Computed values

r2SCAN gives VRuCoGa in P4mm, #99 an incompressibility of 212 GPa.
PBEsol predicts that Mo₂CrPdN in P4/mmm, #123 has a minimum optical phonon frequency ω_min at the Γ point (imaginary modes negative) of -75.05 cm⁻¹.
MACE-MPA-0 (machine-learned potential) predicts that La₂As₄O₈BrCl in I4/mmm, #139 has an E_f of -1.7 eV/atom.
SCAN0 gives LiAg₂TaSe₄ in I4̄, #82 ([100] axis strained uniaxially by -3%) a calculated minimum vertical band gap of 3.383 eV.
r2SCANh predicts that Zn5HgSe6 in P1 has a calculated minimum vertical band gap of 1.551 eV and an optical transition energy (median) of 5.170 eV.
PET-OMAD-S (machine-learned potential) predicts that AgAlPbS₄ in C2, #5 has a minimum optical phonon frequency ω_min at the Γ point (imaginary modes negative) of 27.21 cm⁻¹.
PBEsol gives GeSi₁₁ in P31m, #157 (remark: doubtful: the gap is so narrow that the bands may be inverted) a mh* (harmonic average over directions) of 0.251 m_e.
SCAN+rVV10 gives YWN₃ in P2₁/m, #11 a mean atomic volume of 15 Å^3/atom.
r2SCAN+rVV10 gives GeBi₂Sb₂S₇ in P3̄m1, #164 a density ρ of 5.463 g/cm^3, a mean nearest-neighbour distance of 2.719 Å, a cell length a of 3.929 Å, a unit-cell parameter c of 21.79 Å and a mean first-shell distance ⟨R⟩ for the S site of 2.791 Å.
PBEsol gives Pb₃ZnSSe₃ in Amm2, #38 (remark: doubtful: the gap is so narrow that the bands may be inverted) a mh* (harmonic average over directions) of 0.188 m_e.
HSE06 predicts that MgHg₂SSe₂ in P3m1, #156 (at the lattice parameters of MgCd₂SSe₂) has a calculated bandgap energy of 0.0 eV.
optB86b-vdW gives TiHg in P4/nmm, #129 a DOS within ~0.2 eV of EF of 1.025 states/eV per atom, an average Fermi velocity of 2.895 10⁵ m/s, a spin polarisation near the Fermi level of 22.33 % and a highest spin magnetic moment among all atomic sites of 0.281 μ_B.
revTPSS predicts that Ba₂In₃GaO₈ in P3, #143 has a calculated minimum vertical band gap of 1.875 eV.
rev-vdW-DF2 predicts that ScICl in P1̄, #2 (remark: doubtful: a label or description may not fit the structure that was computed) has a DOS within ~0.4 eV of EF of 0.762 states/eV per atom and an energy per atom referenced to the C2/m atomic arrangement of -0.101 meV/atom.
PBEsol predicts that In₂Ga₂AsSb₃ in P3m1, #156 has a calculated bandgap energy of 0.0 eV.
PET-OMAD-S+D3(BJ) (machine-learned potential) predicts that Rb₂AuCuSe₂ in C2/m, #12 has an incompressibility of 21 GPa.
TM predicts that Li₂MgCl₄ in Cmmm, #65 (at the lattice parameters of Li₂MgBr₄) (remark: doubtful) has a mh* (harmonic average over directions) of 2.337 m_e.
PBEsol gives CoPt2Cu3 in Pmmm (+1% biaxial strain in the (001) plane) a mean atomic volume of 13 Å^3/atom.
WC gives B2 RhIn (-1.5% equibiaxial strain in (001)) a DOS within ~0.2 eV of EF of 0.403 states/eV per atom, an average Fermi velocity of 5.231 10⁵ m/s and a direction-averaged in-plane stress σip (positive for tension) of 0.660 GPa.
HSE06 gives Tl₃NbO₄ in I4̄2m, #121 a calculated minimum vertical band gap of 3.164 eV.
PET-OMat-S (machine-learned potential) gives beta-uranium disilicide (+3% equibiaxial strain in (101̄0)) (remark: without LO-TO splitting) a highest Γ-point phonon frequency of 459 cm⁻¹.
HISS gives Mn₄NiC₂As in P6̄m2, #187 (-0.8% equibiaxial strain in (112̄0)) a magnetic moment of 1.5 μB per atom.
rev-vdW-DF2 predicts that Sn2Pt2S3Se5 in Pm (on the lattice of Ti2Pt2S3Se5) has an optical transition energy (median) of 2.443 eV.
BEEF-vdW predicts that Ga₄P₃N in Pm3̄m, #221 (remark: doubtful) has a DOS within ~0.2 eV of EF of 0.479 states/eV per atom.
vdW-DF-cx predicts that Zr₄TaN₄ in I4/m, #87 (+2% equibiaxial strain in (001)) has a DOS within ~0.2 eV of EF of 0.369 states/eV per atom.
PBEsol predicts that CrPt₆Cu in I4/mmm, #139 has a DOS within ~0.4 eV of EF of 1.072 states/eV per atom, a spin polarisation near the Fermi level of 18.11 %, a highest spin magnetic moment among all atomic sites of 2.409 μ_B, a magnetocrystalline anisotropy per atom (positive favours an easy axis over an easy plane) of 0.001 meV/atom, a MAE per unit volume (positive for easy-axis anisotropy) of 0.006 MJ/m³ and an element-resolved orbital moment for the most magnetic element of 0.100 μ_B.
HSE06+D3 predicts that C₄F₆ in R3̄m, #166 (pressurized to 1.5 GPa) (remark: doubtful) has a conduction-band effective mass of 5.35 m_e.
HSE06 predicts that lead(II) selenide in Pm3̄m, #221 has an E_f of -0.3 eV/atom. As measured, PbSe (Fm-3m) has a formation enthalpy of -102.9 kJ/mol (298 K).
SevenNet-l3i5 (machine-learned potential) predicts that Ca₃Ta₂O₃Te₄ in P6₃, #173 has an incompressibility of 41 GPa.
AM05 predicts that Zr₃Ni₄Sb₂As₂ in I4̄2m, #121 (remark: doubtful: it includes the strain energy of another functional's geometry) has an E_f of -0.6 eV/atom.
LDA gives MgLaNi₂As₂ in P3̄m1, #164 a DOS within ~0.2 eV of EF of 0.520 states/eV per atom.
HSEsol gives CsKPb₂As₂ in P3m1, #156 a conduction-band effective mass of 0.40 m_e.